First-principles data

When cubic AlP (110)/tetragonal Ba<sub>2</sub>OTe (001) is calculated with r2SCAN+rVV10, the work of separation W<sub>sep</sub> is 0.373 J/m^2, the shortest interatomic distance across the interface is 2.70 Å and the interface dipole potential step ΔV is 1.05 eV.
When amorphous Al<sub>0.8</sub>Mg<sub>0.2</sub>O<sub>1.02</sub>N<sub>0.25</sub> on top of GaN is calculated with r2SCAN with hybrid band edges (remark: a learned potential made the glass), the valence band discontinuity (hole barrier) is 0.401 eV.
When cubic RuGe (110)/cubic Ca<sub>3</sub>BiN (110) is calculated with r2SCAN+rVV10, the work of separation W<sub>sep</sub> is 1.51 J/m^2, the shortest interatomic distance across the interface is 2.08 Å and the interface dipole potential step ΔV is 3.42 eV.
We ran r2SCAN+rVV10 on an Ir (001)/Sr-terminated SrHfO<sub>3</sub> (010) (orthorhombic perovskite structure) stack (remark: this method failed a lab check: a work of adhesion's change between two substrates) and found that its work of separation W<sub>sep</sub> is 1.37 J/m^2, its adhesion energy W<sub>ad</sub> (capped at twice the metal's surface energy) is 1.37 J/m^2 and its θ<sub>c</sub> is 128 deg.